Simulation summary

Q: What does r2SCAN+rVV10 give for Cr adatom on a free-standing 1H-WS2 monolayer with a V_S2 column vacancy (top and bottom S of the same column missing) (at the transition state for passing through) (remark: the spin state depends on the k-mesh)?
A: The Cr magnetic moment (Hirshfeld) is 0.08 μ_B and the total spin magnetic moment is 0 μ_B.